MACE-MPA-0 (machine-learned potential) gives the (1 0 0) ScBa2O4 surface (#139) (6.2 Å thick) a surface energy γ of 0.64 J m-2. hybrid DFT (HSE06) gives the (1 0 1) MnTl2Cl2Br4 surface (#139) (5.7 Å thick) a surface energy γ of 0.04 J m-2. DFT (r2SCAN) predicts that the (11-20) AgAu2RhSc4 surface (#166) (9.4 Å thick) has a surface energy γ of 1.24 J m-2. DFT (r2SCAN) predicts that the (1 0 0) FeTaSi surface (#62) (12.2 Å thick) (remark: doubtful) has a surface energy γ of 2.99 J m-2. MACE-MPA-0 (machine-learned potential) predicts that the (0 1 0) CoZrGe surface (#62) (5.8 Å thick) has a surface energy γ of 2.06 J m-2. DFT (PBEsol) predicts that a (11-20)-oriented surface of cesium hexafluoroplatinate(IV) (#164) (12.4 Å thick) has a surface energy γ of 0.28 J m-2. r2SCAN+SOC predicts that the (0 0 1) TaSc8 surface (#139) (9.0 Å thick) has a surface energy γ of 1.24 J m-2. DFT-LDA gives the (111) surface of RhNi3 (Pm-3m) (8.2 Å film) (remark: doubtful: it includes the strain energy of another functional's geometry) a surface energy γ of 2.41 J m-2. PET-OMat-S (machine-learned potential) predicts that the (10-10) GaAg2Ca surface (#166) (5.2 Å thick) has a surface energy γ of 0.57 J m-2. DFT (PBEsol) predicts that the (1 1 0) In4ZnBa surface (#63) (9.0 Å thick) has a surface energy γ of 0.62 J m-2. hybrid DFT (HSE06) gives the (0 0 1) FeLaSi2 surface (#63) (6.0 Å thick) (remark: doubtful: it includes the strain energy of another functional's geometry) a surface energy γ of 0.80 J m-2. DFT (r2SCAN) gives the (0 0 1) NbVO4 surface (#88) (7.6 Å thick) (remark: doubtful: the cells may differ in a second way, such as a distortion that only some of them made, so their differences needn't come from the stated change) a surface energy γ of 0.69 J m-2. DFT (PBEsol) predicts that the (0 0 1) Ag2ThNa2Se4 surface (#12) (20.8 Å thick) has a surface energy γ of 0.19 J m-2. DFT-LDA predicts that the (110) surface of TaPd2Zn (P4/mmm) (8.0 Å film) (remark: doubtful: it includes the strain energy of another functional's geometry) has a surface energy γ of 2.34 J m-2. r2SCAN+SOC predicts that the (10-11) Cu7Nb6 surface (#166) (12.6 Å thick) (remark: doubtful: it includes the strain energy of another functional's geometry) has a surface energy γ of 2.30 J m-2. PET-OMat-S (machine-learned potential) predicts that the (1 0 1) U2SbN2 surface (#139) (3.6 Å thick) has a surface energy γ of 1.08 J m-2.